First-principles data

At the r²SCAN level, Mg3Zr2 (space group R-3m) shows a ΔE_f of 0.03 eV per atom. At the EAM (force field) level, Ti3Fe2Pd (space group P4/mmm) (remark: without LO-TO splitting) shows a highest phonon wavenumber at q = 0 (without LO–TO splitting) of 264 cm-1. At the SevenNet-l3i5+D3(BJ) (machine-learned potential) level, a neutral fluorine interstitial defect (F_i) in orthorhombic potassium niobate (relative to the pure elements, supercell of 30 atoms) shows a defect formation energy of 0.49 eV. According to MACE-MPA-0 (machine-learned potential), the neutral indium vacancy (V_In) (site 2 of 2) in In2GaAl3N6 (space group Pm) (relative to the pure elements, supercell of 24 atoms) has a defect formation energy of 5.81 eV.